{"compound": "MgHgZn2S4", "space_group": "No. 121", "method": "r2SCAN", "in-plane (ab) hole effective mass [m0]": 0.86, "hole effective mass along the c axis [m0]": 1.0}